Compound, System, Functional, Mean Z* of Ce [e], Mean Z* of Hf [e], Mean Z* of O [e]
polar orthorhombic (Pca21) HfO2 with Ce on 6.25% of the cation sites, "(001) layer biaxially strained by -3%, one Hf30Ce2O64 quasirandom cell, no configurational averaging", r²SCAN+rVV10, 5.51, 5.24, -2.63